substrate-free HfO2 film 8 cation layers thick, cut parallel to the (100) plane of the tetragonal P42/nmc crystal, both surfaces with 3 × (2 F in place of one O) per 37 Å² cell each, indexed to a 3.6 Å × 3.6 Å × 5.2 Å cell by r²SCAN on r²SCAN+rVV10 geometries (remark: not checked against measurements; it may have no barrier to the lower form; rough, as the bare film leaves this phase; only metastable) → total-energy change per oxygen atom of the bare film replaced by 2 F, with uptake of HF and release of H2O (exothermic if negative) -1.753 eV
substrate-free Hf0.5Zr0.5O2 film 8 cation layers thick, cut parallel to the (112) plane of the tetragonal P42/nmc crystal, 3.6 × 3.6 × 5.2 Å cell setting, Hf/Zr ordered in alternate layers, 3 excess O bound as peroxide per 37 Å² of each surface by r²SCAN on r²SCAN+rVV10 geometries (remark: not checked against measurements; it may have no barrier to the lower form; rough, as the bare film leaves this phase; only metastable) → surface peroxide formation energy E_f per extra O atom (bare slab reference, O2 reservoir, negative if favorable) 0.487 eV
freestanding ZrO2 membrane with (001) faces and 6 cation layers, derived from the polar oIII polymorph (Pca2_1), c-axis polarization, per 27 Å² cell: 1 extra Cl⁻ on the positive side, 1 extra H⁺ on the negative side by one-shot HSE06 on r²SCAN+rVV10 orbitals and geometries (remark: not checked against measurements; rough, as the bare film leaves this phase) → ΔE_rxn per pair of charges added to the faces (clean-slab reference, HCl consumed, exothermic if negative) -1.345 eV
free-standing wz-AlN(0001) (bulk space group P6_3mc, thickness of 3 cation layers), OH⁻/H⁺ adsorbed on the positive/negative polar surface, 3 of each per 2×2 supercell of area 33 Å² by HSE06 on r²SCAN+rVV10 geometries (remark: not checked against measurements; rough, as the bare film leaves this phase) → ΔE_rxn per pair of charges added to the faces (clean-slab reference, H2O consumed, exothermic if negative) -2.556 eV